Computed values

When orthorhombic Al5 Pt2 Ta1 (space group Fmmm, no. 69) is calculated with r2SCAN, the density of states within about 0.4 eV of the Fermi energy is 0.295 states/eV per atom.
We ran PBEsol+D3 on a neutral Li monovacancy (4-fold site) in rhombohedral Cd2 Li2 P1 Sb1 (space group R3m, no. 160) (24-site supercell, all Δμ = 0 relative to the elemental phases) (remark: doubtful: it includes the strain energy of another functional's geometry) and found that its defect formation energy is 1.60 eV.
We ran HISS+SOC on the (11-20) surface of Al2BPAs2 (space group P3m1) (7.5 Å film) and found that its calculated smallest valence-to-conduction band gap at the same k-point is 1.699 eV.
When the (11-20) face of rhombohedral Ag2 Cl6 Mn1 Pb1 (space group R-3, no. 148) (thickness t = 13.3 Å) is calculated with BEEF-vdW (remark: doubtful: it includes the strain energy of another functional's geometry), the E<sub>surf</sub> is 0.19 J m-2.